First-principles data

PtSe2 monolayer/Td-MoTe2 interface / r2SCAN+rVV10 with HSE06 band edges (remark: this method failed a lab check: a barrier's change between two contacts, against spectra) / electron Schottky barrier: 0.809 eV / hole Schottky barrier: 0.932 eV
Ag (111) [Fm-3m] contact on BaAl2O4 (0001) [P6322] / r2SCAN+rVV10 with HSE06 band edges (remark: this method failed a lab check: a barrier's change between two metals on one substrate) / electron Schottky barrier: 2.35 eV / hole Schottky barrier: 3.29 eV
film of Pt (001) on Al2O3 (100) (β-gallia type) / r2SCAN+rVV10 with HSE06 band edges / electron Schottky barrier: 3.63 eV
Pm-3m YPt3(100) on I4/mmm KrF2(112) / r2SCAN+rVV10 with HSE06 band edges (remark: this method failed a lab check: a barrier's change between two metals on one substrate) / electron Schottky barrier: 0.468 eV / hole Schottky barrier: 4.18 eV
film of Sn (100) on SrO-terminated cubic perovskite-type SrTiO3 (001) / r2SCAN+rVV10 with HSE06 band edges / electron Schottky barrier: 0.681 eV
W(110) on Ti-ended CaTiO3(010) (orthorhombic perovskite structure) / r2SCAN+rVV10 with HSE06 band edges / electron Schottky barrier: 0.306 eV
W5Si3 (110) [I4/mcm] contact on AlP (110) [F-43m] / r2SCAN+rVV10 with HSE06 band edges (remark: this method failed a lab check: a barrier's change between two metals on one substrate) / electron Schottky barrier: 0.886 eV / hole Schottky barrier: 1.38 eV
Pt(001) on SrHfO3(001) (orthorhombic perovskite structure) / r2SCAN+rVV10 with HSE06 band edges / electron Schottky barrier: 2.67 eV
Al(111) on YF3(010) (β-YF3 structure) / r2SCAN+rVV10 with HSE06 band edges / electron Schottky barrier: 2.96 eV
Fm-3m ScS(100) on F-43m ZnS(110) / r2SCAN+rVV10 with HSE06 band edges (remark: this method failed a lab check: a barrier's change between two metals on one substrate) / electron Schottky barrier: 0.865 eV / hole Schottky barrier: 2.54 eV
P63/mmc Tm(0001) on P42/mnm MgF2(100) / r2SCAN+rVV10 with HSE06 band edges (remark: this method failed a lab check: a barrier's change between two metals on one substrate; 4f levels left out) / electron Schottky barrier: 2.02 eV / hole Schottky barrier: 7.61 eV
Nb3Sn (100) [Pm-3n] contact on CuAlTe2 (001) [I-42d] / r2SCAN+rVV10 with HSE06 band edges (remark: this method failed a lab check: a barrier's change between two metals on one substrate) / electron Schottky barrier: 1.44 eV / hole Schottky barrier: 0.668 eV
film of Pt (111) on cubic perovskite-type KTaO3 (110) / r2SCAN+rVV10 with HSE06 band edges / electron Schottky barrier: 0.306 eV
Sc3Si5/AlP (110) Schottky contact / r2SCAN with HSE06 band edges (remark: this method failed a lab check: a barrier's change between two contacts on one III–V crystal; this method failed a lab check: a barrier's change between two nitrides or other such compounds on Si or Ge) / electron Schottky barrier: 0.608 eV / hole Schottky barrier: 1.65 eV
W (111) [Im-3m] contact on CaMg2Sb2 (0001) [P-3m1] / r2SCAN+rVV10 with HSE06 band edges (remark: this method failed a lab check: a barrier's change between two metals on one substrate) / electron Schottky barrier: 0.232 eV / hole Schottky barrier: 0.942 eV
Pm-3m ScPd3(111) on Fm-3m HfO2(111) / r2SCAN+rVV10 with HSE06 band edges (remark: this method failed a lab check: a barrier's change between two metals on one substrate) / electron Schottky barrier: 1.60 eV / hole Schottky barrier: 3.84 eV
Ti2AlC (0001) [P63/mmc] contact on Mg3P2O8 (011) [P21/c] / r2SCAN+rVV10 with HSE06 band edges (remark: this method failed a lab check: a barrier's change between two metals on one substrate) / electron Schottky barrier: 2.25 eV / hole Schottky barrier: 5.00 eV
Yb/Si (111) Schottky contact / r2SCAN with HSE06 band edges / electron Schottky barrier: 0.327 eV / hole Schottky barrier: 0.792 eV [observed: Yb on Si (amorphous, a-Si:H): Schottky barrier for holes = 0.98 eV (film, hydrogenated amorphous Si, p-type, no intentional insulating layer, dark I-V)]
P6/mmm AlB2(10-12) on Pnma BiCuS2(001) / r2SCAN+rVV10 with HSE06 band edges (remark: this method failed a lab check: a barrier's change between two metals on one substrate) / electron Schottky barrier: 0.235 eV / hole Schottky barrier: 0.967 eV
TiSi/CdTe (110) Schottky contact / r2SCAN with HSE06 band edges (remark: this method failed a lab check: a barrier's change between two contacts on one III–V crystal; this method failed a lab check: a barrier's change between two nitrides or other such compounds on Si or Ge) / electron Schottky barrier: 0.158 eV / hole Schottky barrier: 1.09 eV
WSe2 monolayer/Ca2N interface / r2SCAN+rVV10 with HSE06 band edges (remark: this method failed a lab check: a barrier's change between two contacts, against spectra) / electron Schottky barrier: 0.633 eV / hole Schottky barrier: 1.12 eV
MoSi2N4 monolayer/NiSi2 (111) interface / r2SCAN+rVV10 with HSE06 band edges (remark: this method failed a lab check: a barrier's change between two contacts, against spectra) / electron Schottky barrier: 0.861 eV / hole Schottky barrier: 1.52 eV
Pm-3m TmTl(110) on F-43m LiAlSi(110) / r2SCAN+rVV10 with HSE06 band edges (remark: this method failed a lab check: a barrier's change between two metals on one substrate; 4f levels left out) / electron Schottky barrier: 0.142 eV / hole Schottky barrier: 0.322 eV
LaMg3 (100) [Fm-3m] contact on SnSe (010) [Cmcm] / r2SCAN+rVV10 with HSE06 band edges (remark: this method failed a lab check: a barrier's change between two metals on one substrate) / electron Schottky barrier: -0.156 eV / hole Schottky barrier: 0.645 eV